Calculated properties

PBEsol (partly with r²SCAN force constants) + T-matrix and Boltzmann transport predicts that Ca on Si's site in 4H-SiC (space group P63mc) (4H polytype, quasi-cubic (k) Si site, charge -2, no free-carrier scattering, averaged over directions) (remark: the same calculation in r2SCAN missed its lab check on dopants that give free carriers; the defect's scattering is probably a little low; from a small supercell, whose images affect the defect strongly) has a lattice contribution to the thermal conductivity at room temperature with 1 × 10¹⁷ defects per cm³ of 422 W/(m·K), a κ$_L$ at room temperature with 1 × 10¹⁸ defects/cm³ of 397 W/(m·K), a phonon contribution to the thermal conductivity at room temperature with 1 × 10¹⁹ defects per cm³ of 311 W/(m·K) and a κ$_L$ at room temperature with 1 × 10²⁰ defects/cm³ of 173 W/(m·K).
PBEsol (partly with r²SCAN force constants) + T-matrix and Boltzmann transport predicts that a Pb-for-Al substitution in alpha-Al$_2$O$_3$ (charge state +1, free-carrier scattering neglected, defect concentration 1 × 10²⁰ cm⁻³, directionally averaged) (remark: the same calculation in r2SCAN missed its lab check on dopants that give free carriers; the defect's scattering is probably a little low; may not be converged in the phonon mesh) has a κ$_L$ (300 K, defect IFC perturbation only) of 31.9 W/(m·K).
HSE06 (partly with r²SCAN force constants) + T-matrix and Boltzmann transport predicts that a C-for-Be substitution in wurtzite BeO (q = +2, n$_{def}$ = 1 × 10²⁰ cm⁻³, no scattering by free carriers) (remark: the same calculation in r2SCAN missed its lab check on dopants that give free carriers; the defect's scattering is probably a little low) has a phonon thermal conductivity normal to the c-axis at room temperature of 191 W/(m·K) and a lattice contribution to the thermal conductivity in the c direction at room temperature of 183 W/(m·K).
r²SCAN + T-matrix and Boltzmann transport predicts that Ca on In's site in bixbyite In2O3 (space group Ia-3) (C2-symmetric In site, charge -1, no free-carrier scattering, 1e20 defects/cm³) (remark: this method missed its lab check on dopants that give free carriers) has a κ$_L$ (300 K, defect mass perturbation only) of 13.0 W/(m·K).